Compound  Case  Theory  Remark  Result
solid Mn(C5H5)(C3H2F2)(CO)2 (C3H2F2 has SMILES C=C=C(F)F)  molecular crystal, space group P-1, 2 formula units per primitive cell  rev-vdW-DF2  this method missed its lab check on differences between like compounds; this functional's sublimation energies depend on the pseudopotentials  static sublimation energy (no vibrations) 92.5 kJ/mol; sublimation enthalpy at 298 K 87.4 kJ/mol; energy to separate the crystal into unrelaxed molecules 96.3 kJ/mol; energy change of a free molecule on relaxing from its shape in the crystal -3.8 kJ/mol
solid Cr(C13H16)(CO)3 (C13H16 has SMILES C1=CC(Cc2ccccc2)CCC1)  P21/c molecular crystal with 4 formula units in the primitive unit cell  rev-vdW-DF2  this method missed its lab check on differences between like compounds; this functional's sublimation energies depend on the pseudopotentials  static sublimation energy (no vibrations) 135.4 kJ/mol; sublimation enthalpy at 298 K (estimated as the static energy minus 2RT) 130.5 kJ/mol; energy to separate the crystal into unrelaxed molecules 138.5 kJ/mol; energy change of a free molecule on relaxing from its shape in the crystal -3.0 kJ/mol
solid Cr(C10H21O)3O (C10H21O has SMILES CC(C)(C)C(C)([O-])C(C)(C)C)  C2/c molecular crystal with 4 formula units in the primitive unit cell  r2SCAN-D4//rev-vdW-DF2  the same calculation in rev-vdW-DF2 missed its lab check on differences between like compounds  static sublimation energy (no vibrations) 137.6 kJ/mol; sublimation enthalpy at 298 K (estimated as the static energy minus 2RT) 132.6 kJ/mol; D4 dispersion part of the static sublimation energy 105.0 kJ/mol
sublimation 1/2 Ga2(C9H14N2)2(Me)2(s) → GaC10H17N2(g) (C9H14N2 has SMILES CC(C)(C)[N-]Cc1ccc[n-]1)  molecular solid in C2/c, primitive cell of 4 formula units, assumed to pack like the corresponding aluminum compound  r2SCAN+rVV10//rev-vdW-DF2  the same calculation in rev-vdW-DF2 missed its lab check on differences between like compounds  static sublimation energy (no vibrations) 179.6 kJ/mol; sublimation enthalpy at 298 K (estimated as the static energy minus 2RT) 174.6 kJ/mol
solid W(iPr-amd)(C5Me5)(C3H9NSi) (C3H9NSi has SMILES C[Si](C)(C)[N-2])  P21/c molecular crystal with 8 formula units in the primitive unit cell  r2SCAN-D4//rev-vdW-DF2  the same calculation in rev-vdW-DF2 missed its lab check on differences between like compounds  static sublimation energy (no vibrations) 123.5 kJ/mol; sublimation enthalpy at 298 K (estimated as the static energy minus 2RT) 118.5 kJ/mol; D4 dispersion part of the static sublimation energy 85.5 kJ/mol
solid Os(C9H5F3N3)2(CO)2 (C9H5F3N3 has SMILES FC(F)(F)c1cc(-c2ccccn2)[n-]n1)  disordered molecular crystal modeled as ordered, space group P2/c, 4 formula units in the primitive cell  rev-vdW-DF2  this method missed its lab check on differences between like compounds; this functional's sublimation energies depend on the pseudopotentials  static sublimation energy (no vibrations) 157.7 kJ/mol; sublimation enthalpy at 298 K 152.9 kJ/mol; energy to separate the crystal into unrelaxed molecules 179.9 kJ/mol; energy change of a free molecule on relaxing from its shape in the crystal -22.1 kJ/mol
solid Mn(C11H21Si2)2 (C11H21Si2 has SMILES C[Si](C)(C)c1cc[c-]([Si](C)(C)C)c1)  P21/c molecular crystal with 4 formula units in the primitive unit cell  r2SCAN-D4//rev-vdW-DF2  the same calculation in rev-vdW-DF2 missed its lab check on differences between like compounds  static sublimation energy (no vibrations) 127.8 kJ/mol; sublimation enthalpy at 298 K (estimated as the static energy minus 2RT) 122.8 kJ/mol; D4 dispersion part of the static sublimation energy 97.6 kJ/mol
sublimation 1/2 Ga2(C5H12N3)2(NMe2)4(s) → GaC9H24N5(g) (C5H12N3 has SMILES CN(C)C(=[N-])N(C)C)  hypothetical P-1 molecular crystal with the packing of its Al counterpart, primitive cell with Z = 2, disorder represented by an ordered model  r2SCAN-D4//rev-vdW-DF2  the same calculation in rev-vdW-DF2 missed its lab check on differences between like compounds  static sublimation energy (no vibrations) 184.9 kJ/mol; sublimation enthalpy at 298 K (estimated as the static energy minus 2RT) 179.9 kJ/mol
sublimation 1/2 Ga2(C5H10N)2(Me)4(s) → GaC7H16N(g) (C5H10N has SMILES [NH-]C1CCCC1)  molecular crystal, space group P21, hypothetical packing copied from the Al analogue  rev-vdW-DF2  this method missed its lab check on differences between like compounds; this functional's sublimation energies depend on the pseudopotentials  static sublimation energy (no vibrations) 152.8 kJ/mol; sublimation enthalpy at 298 K 146.5 kJ/mol